We ran LAK on r2SCAN geometries on a Ga atom (neighbours O at 1.82, 1.89 and 1.92 Å; nearest metal Ga at 3.10 Å; 1.92 Å from the defect) with the most spin in its sphere at an O vacancy (charge +1; the missing O was bonded to 3 Ga; nearest metals Ga at 1.9 Å, Ga at 2.0 Å, Ga at 2.2 Å, Ga at 3.1 Å and Ga at 3.3 Å) in non-crystalline Ga2O3 (remark: not checked against measurements; a learned potential made the glass; the isotropic part lacks core polarization; this form is never the stable one in HSE06) and found that its isotropic hyperfine coupling a_iso of gallium-69 is 2749 MHz, its ⁶⁹Ga hyperfine tensor principal component with the smallest absolute value is 2674 MHz, its ⁶⁹Ga hyperfine coupling Ayy (intermediate-magnitude principal value) is 2675 MHz and its largest-magnitude principal value of the ⁶⁹Ga hyperfine tensor is 2899 MHz.
When a Ga atom (neighbours O at 1.82, 1.88 and 1.90 Å; nearest metal Zn at 2.80 Å; 3.0 Å from the defect) with the most spin in its sphere at an O vacancy holding one H (charge 0; as H on metal; the missing O was bonded to 2 Ga and 1 Zn; nearest metals Ga at 1.9 Å, Zn at 2.5 Å, Ga at 2.9 Å, Ga at 3.0 Å and In at 3.6 Å) in non-crystalline InGaZnO4 is calculated with LAK on r2SCAN geometries (remark: not checked against measurements; a learned potential made the glass; the isotropic part lacks core polarization; this form is never the stable one in HSE06), the isotropic hyperfine coupling a_iso of gallium-69 is 2261 MHz, the ⁶⁹Ga hyperfine tensor principal component with the smallest absolute value is 2180 MHz, the ⁶⁹Ga hyperfine coupling Ayy (intermediate-magnitude principal value) is 2183 MHz and the largest-magnitude principal value of the ⁶⁹Ga hyperfine tensor is 2421 MHz.